DFT results

| crystal | symmetry | case | functional | remark | result |
|---|---|---|---|---|---|
| Zr$_2$TiGa$_2$ | C2/m, #12 | hafnium atom occupying a titanium lattice site (HfTi), 1 in 7 | optB88-vdW | - | density of states N(E) averaged over approximately E$_F$ ± 0.4 eV 0.938 states/eV per atom |
| MgNiSn$_2$(100) slab | Cmmm, #65 | 4.6 Å film | DFT-LDA | - | density of states N(E) averaged over approximately E$_F$ ± 0.2 eV 0.605 states/eV per atom |
| SnGeSe$_3$ | P$\bar{3}$1m, #162 | sheet, 1 layer | HSE06 hybrid DFT | - | density of states N(E) averaged over approximately E$_F$ ± 0.2 eV 0.493 states/eV per atom |
| Sc$_4$N$_2$Se$_3$ | C2/m, #12 | neutral scandium vacancy (VSc) (3-fold site), 27-atom cell | r2SCAN meta-GGA | - | mean outward relaxation of the nearest neighbours around the defect 0.319 Å; largest atomic shift in the host crystal 0.420 Å |
| PbZnSeTe | P3m1, #156 | sheet, 3 layers | rVV10 | doubtful | valence band maximum below the vacuum level 5.04 eV |
| Ta$_7$Nb | I4/mmm, #139 | zirconium atom occupying a tantalum lattice site (ZrTa) (site 1 of 3), 7.14% Zr | r2SCAN meta-GGA | - | density of states N(E) averaged over approximately E$_F$ ± 0.4 eV 1.332 states/eV per atom |
| TiCu$_9$In$_2$ | R$\bar{3}$m, #166 | lead atom occupying an indium lattice site (PbIn), 1 in 8 | r2SCAN meta-GGA | - | density of states N(E) averaged over approximately E$_F$ ± 0.4 eV 0.491 states/eV per atom |
| tungsten digermanide(001) slab | Pnma, #62 | 17.1 Å film | r2SCAN meta-GGA | - | surface formation energy 2.55 J/m2 |
| PdNb$_2$S$_4$Se$_2$ | C2/m, #12 | gallium atom occupying a palladium lattice site (GaPd), 1 in 5 | r2SCAN+D3(BJ) | - | density of states N(E) averaged over approximately E$_F$ ± 0.4 eV 0.152 states/eV per atom |
| Ag2In2STeSe2 | C2, monoclinic | - | r2SCAN meta-GGA | - | volume 28.5 Å3/atom |
| Hf$_3$Zn$_2$(110) slab | P4/mmm, #123 | 9.1 Å film | HSE06 hybrid DFT | - | calculated energy gap 0.00 eV |
| In5GaSe3S3 | P3m1 | - | HSE06+D3(BJ) | - | calculated maximum bandgap in the neighbourhood of the Fermi energy 1.367 eV; calculated occupied-unoccupied gap 1.367 eV |